formula; space group; case; method; remark; result
Li+P co-substituted AlN in the zinc blende structure (cation site fractions: Li 4.17%, P 4.17%); -; zero stress, one Al44Li2P2N48 special quasirandom structure (SQS); HSE06 on r2SCAN+rVV10 geometries; not checked against measurements; energy relative to the wurtzite phase 81.1 meV per formula unit
baddeleyite-type hafnium(IV) oxide; -; nearest-neighbor Ba_Hf–Nb_Hf pair, q = 0, S = 1/2, approximately C1 symmetry; PBEsol on HSE06 geometries; this charge is never the stable one; "total net spin on barium atoms 0.03 electrons; total net spin on hafnium atoms -0.01 electrons; total net spin on niobium atoms 0.00 electrons; total net spin on oxygen atoms 0.99 electrons"
reaction Cu(hfac)(cod)* → Cu(hfac)* + cod* on Al-terminated θ-CuAl2(001) precovered with 3.8 C2H5 per nm²; -; 1.83 nm² cell, cod: 1,5-cyclooctadiene, hfac: hexafluoroacetylacetonate; harmonic transition-state theory on optB88-vdW//rev-vdW-DF2; "the same calculation in rev-vdW-DF2 missed its lab check on clean surfaces' barriers; the surface itself rearranges; the layer rearranges into a higher form than its reference, and a lower one may exist; may be too fast, as any rise to the separated fragments isn't counted; further bonds break past the saddle"; log10 γ (reaction probability per gas-phase collision with the surface, no blocking by the layer, 300 °C) 0.0
initially bare Ir(100), after adsorbing 13.6 Br per nm²; -; removal of one surface atom as IrBr(g), 1.18 nm² cell; r2SCAN+rVV10; "not checked against measurements; a rebuilt layer, which a real surface needn't reach; an upper bound"; energy of removal at the most favourable site found, using surface ligands where any are needed 5.92 eV
reaction Si2Cl6* → 2 SiCl3* on Co/Si-terminated CoSi(100) precovered with 1.3 iPr-amd per nm²; -; 1.56 nm² cell, iPr-amd: N,N'-diisopropylacetamidinate; harmonic transition-state theory on RPBE//rev-vdW-DF2; "only an estimate, as no saddle converged; may be too fast, as any rise to the separated fragments isn't counted"; log10 γ (reaction probability per gas-phase collision with the surface, no blocking by the layer, 300 °C) -28.4
ordered Hf0.5Zr0.5O2; Pc, No. 7; nearest-neighbor Al_Zr–Sc_Hf pair, polar orthorhombic phase, Hf and Zr in alternate (001) planes, charge -1, spin 1/2, about C1 symmetry, nucleus: Sc with 7 O at 2.04 to 2.41 Å, part of the defect, 2.41 Å from the atom with the most spin; DFT-HSE06; "not checked against measurements; this charge is never the stable one"; "CQ(⁴⁵Sc) -28.2 MHz; quadrupole asymmetry parameter 0.39"
C dangling bond with three Si back-bonds and added CH3 near the SiO2 interface on the polar faces of 4H-SiC; -; 4H-SiC(000-1) C-face/SiO2, interface no. 2, 0.9 Å on the semiconductor side; HISS; "one site in one model; shallow levels aren't counted; a lower structure may be missing; its depth differs with its charge"; charge state stable throughout the bandgap of 4H-SiC 0.00 e
CuAu-ordered Ga0.5Al0.5As; -; point defect Pd_Al, chemically ordered alloy; DFT-r2SCAN; this charge state isn't settled; "closest palladium–arsenic distance, charge state +2 2.43 angstrom; off-centre displacement of the Pd atom at charge +2 0.01 angstrom; closest palladium–arsenic distance, charge state +1 2.41 angstrom; off-centre displacement of the Pd atom at charge +1 0.19 angstrom; closest palladium–arsenic distance, charge state 0 2.46 angstrom; off-centre displacement of the Pd atom at charge 0 0.03 angstrom"
monoclinic ZrO2; P21/c; Al on Zr's site next to F on O's site, charge +1, spin 1/2, on the O site with 3 Zr at a mean 2.09 Å, about C1 symmetry, nucleus: O with 3 Zr at 2.13 to 2.24 Å and 1 O at 2.38 Å, with the most spin; DD-PBE0 on HSE06 geometries; a lower, rearranged state exists; "Fermi contact hyperfine coupling a_iso of ¹⁷O -51.1 MHz; axial component of the ¹⁷O hyperfine tensor, (A∥ − A_iso)/2 -107 MHz; ¹⁷O CQ -11.3 MHz; spin density integrated over the atom's Voronoi cell 0.691 electrons"
6L WSe2 (AbA/CaC/AbA/BcB/AbA/BcB); -; stacking listed bottom to top, anions in uppercase; rev-vdW-DF2; "not checked against measurements; sensitive to the choice of valence shells"; areal binding energy per interlayer interface 22.49 meV/Å^2
fluorine–nitrogen-vacancy complex in the vicinity of the Si(001)–Si3N4 interface; -; 2.1 Å from interface 1 on the amorphous Si3N4 side; HISS; "one site in one model; one charge is only metastable; includes a wider rearrangement of the stack; the same calculation in HSE06 missed its lab check"; (-1/-2) charge transition level above the Si VBM 2.66 eV
hydroxylated wurtzite ZnO(0001), with 5.6 bridging OH per nm²; -; "O atom (bonded to C, and to Zn of the surface; O-C 1.30 Å, O-surface Zn 2.07 Å) of intact adsorbed Mo(CO)6, coverage 0.92 per nm²"; r2SCAN ΔSCF on r2SCAN+rVV10 geometries; "its lab check passed, but had no case like this; the slab has an unscreened polarization field; a bond of the surface opens"; core-hole screening contribution to the O 1s BE shift relative to the substrate signal 0.50 eV